Simulation summary

According to DD-PBE0 on HSE06 geometries, Cd on C's site in C [Fd-3m] (charge 0, spin 1, about C3v symmetry) has a net spin on all the C atoms of 1.78 electrons and a net spin on all the Cd atoms of 0.22 electrons.

At the PBEsol on HSE06 geometries level, a Ca–Zn defect pair (Ca_Al–Zn_Al) in wurtzite AlN [P6_3mc, hexagonal] (charge 0, spin 1, about C1 symmetry, nucleus: N with 3 Al at 1.90 to 1.94 Å and 1 Ca at 2.23 Å, with the most spin) shows an isotropic ¹⁴N hyperfine coupling a of 6.75 MHz, an axial ¹⁴N hyperfine coupling b (A∥ = a + 2b) of 11.7 MHz, a quadrupole coupling eQVzz/h of ¹⁴N of 2.95 MHz and a net spin on the atom (in its Voronoi cell) of 0.504 electrons.

According to r2SCAN on HSE06 geometries, a Sn–Cu defect pair (Sn_Si–Cu_i) in α-quartz O2Si [P3_221, trigonal] (charge +2, spin 1/2, about C1 symmetry, nucleus: Si with 4 O at 1.57 to 1.68 Å, 2.75 Å from the atom with the most spin) (remark: the isotropic part lacks core polarization) has an isotropic ²⁹Si hyperfine coupling a of 4.61 MHz and an axial ²⁹Si hyperfine coupling b (A∥ = a + 2b) of -0.47 MHz.

At the binary-encounter-Bethe (BEB) theory on G0W0 levels//ωB97X-D3(BJ) level, gaseous CoCp(N2) (name: (cyclopentadienyl)(dinitrogen)cobalt) (remark: not checked against measurements) shows an electron-impact ionization rate coefficient (Maxwellian electrons, kT = 2 eV) of 1e-15 m³/s, an electron-impact ionization rate coefficient (Maxwellian electrons, kT = 3 eV) of 5.8e-15 m³/s, an electron-impact ionization rate coefficient (Maxwellian electrons, kT = 5 eV) of 2.9e-14 m³/s and an electron-impact ionization rate coefficient (Maxwellian electrons, kT = 10 eV) of 1.4e-13 m³/s.

At the r2SCAN+rVV10//rev-vdW-DF2 level, the reaction cyclo[C(CH3)(SiCl3)CHCHCHCH]* → cyclo[C(CH3)(SiCl2)CHCHCHCH]* + Cl* on Si-terminated HfSi(210) (axes b < c < a) (remark: the same calculation in rev-vdW-DF2 missed its lab check) shows an activation barrier from the adsorbed reactant of 0.98 eV and an energy of the transition state relative to the gas-phase reactant of -0.29 eV.

At the r2SCAN with HSE06 band edges + a polaron self-interaction correction level, Sr at the Y position (Sr_Y) in Al3N4Y [Cm, monoclinic] (an ordered alloy, in the growth that favours it most, with chemical potentials relative to the elements of -0.75 eV for Sr and -2.89 eV for Y) (remark: the host itself is unstable; the chemical potentials are unsure; not checked against measurements) shows a formation energy with Fermi level at valence band top (charge 0) of 2.43 eV.

At the r2SCAN + T-matrix and Boltzmann transport level, Y at the Si position (Y_Si) in 3C-CSi (neutral, 1 unpaired electron, 1e20 defects/cm³) (remark: this method missed its lab check; leaves out scattering by the defect's spin or reorientation; may not be converged in the phonon mesh) shows a lattice thermal conductivity at 200 K of 237 W/(m K), a lattice thermal conductivity at 400 K of 154 W/(m K) and a lattice thermal conductivity at 600 K of 114 W/(m K).

At the GGA-PBEsol level, interstitial C in Ni [Fm-3m] (in the lowest form on its migration path) (remark: the same calculation in RPBE missed its lab check) shows a relaxation volume of 7.2 Å³.

At the HSE level, vanadium at the Ta position in ferroelectric LiO3Ta [R3c, rhombohedral] (remark: a less sure level; this method missed its lab check on levels) shows a zero phonon line (hole capture at charge -1) of 2.93 eV, a relaxation energy (hole capture at charge -1) of 1.26 eV, a mean phonon energy (hole capture at charge -1) of 75 meV, a lower bound on the Huang Rhys factor (hole capture at charge -1) of 16.7, a classical barrier to nonradiative capture (hole capture at charge -1) of 0.55 eV and an emission peak if radiative (hole capture at charge -1) of 1.67 eV.

At the PBEsol on rescaled r2SCAN geometries level, interstitial O paired with Mg substituting for Mo in Mo [Im-3m, cubic] (108-site supercell, 2.20 Å apart, sharing 4 host neighbours, O beside 5 Mo) (remark: not checked against measurements; the interaction reaches far, so further shells and periodic images may matter) shows a binding energy (positive if they attract) of 0.759 eV.

At the DD-r2SCAN + one-dimensional multiphonon theory with HSE06 coupling level, a C–La defect pair (C_O–La_Hf) in m-HfO2 (on the O site with 4 Hf neighbours at a mean 2.20 Å, net spin 1 μB at charge 0 and 0 μB at charge -1) (remark: such values missed their lab check badly, and real capture can be far faster) shows a direct multiphonon capture cross-section at 300 K (electron capture at charge 0) of 2.6e-21 cm².

According to RPBE, CW [P-6m2, hexagonal] (WC-type structure, in tension along [2-1-13], other stresses relaxed) (remark: past the first instability in r2SCAN) has a true tensile stress (at 15% tensile strain) of 54.5 GPa, a true tensile stress (at 17.5% tensile strain) of 54.8 GPa, a true tensile stress (at 18.8% tensile strain) of 54.2 GPa and a true tensile stress (at 20% tensile strain) of 52.8 GPa.

According to r2SCAN on HSE06 geometries, B on Si's site next to Si on N's site in β-Si3N4 [P63/m] (charge +1, spin 1/2, on the N site with 3 Si at a mean 1.73 Å, about C1 symmetry, nucleus: Si with 4 N at 1.72 to 1.75 Å, 4.04 Å from the atom with the most spin) has a net spin on the atom (in its Voronoi cell) of 0.011 electrons.

According to r²SCAN, InAlP2 (P-4m2) with Se on 1.56% of the P sites (3.4×10²⁰ cm⁻³) (ordered alloy, periodic array of neutral dopants, at the undoped r2SCAN lattice, no spin-orbit coupling) (remark: not checked against measurements) has an energy of the conduction valley at 0.21 of the way from Γ to Z relative to the band edge (undoped host) of 0.133 eV, a change on doping in the energy of the conduction valley at 0.21 of the way from Γ to Z relative to the band edge of -0.001 eV, an energy of the conduction valley at R relative to the band edge (undoped host) of 0.264 eV and a change on doping in the energy of the conduction valley at R relative to the band edge of -0.002 eV.

At the LAK with a full core hole on r2SCAN geometries level, an O atom (of a hydroxyl; neighbours Ga at 1.87 Å (which has 4 O), In at 2.21 Å (6 O); H at 0.964 Å; 0.96 Å from the defect) at interstitial H (charge +1; as a hydroxyl; nearest metals Ga at 2.4 Å, In at 2.7 Å, Ga at 3.3 Å, Zn at 3.5 Å and Ga at 3.7 Å) in low-density non-crystalline InGaZnO4 (mass density 4.75 g/cm³) (1 eV broadening, energy scale calibrated to ZnO's measured peak) (remark: not checked against measurements; a learned potential made the glass) shows a peak cross-section of the O K-edge absorption (1st of 2 peaks) of 1.53 Mb and a peak cross-section of the O K-edge absorption (2nd of 2 peaks) of 0.79 Mb.

At the ωB97M-V//r2SCAN+rVV10 level, the reaction Al* + DME(g) → Al(DME)* (DME = 1,2-dimethoxyethane) at a top Al atom (originally bonded to 3 F and 3 O) on fluorinated α-Al2O3(0001) with 10.2 F/nm² (in a rebuilt form of the surface, 1.37 nm² cell) (remark: not checked against measurements; a state may be metastable; the surface has many rebuilt forms, and lower ones may exist) shows a reaction energy of the ligand's uptake of -2.55 eV.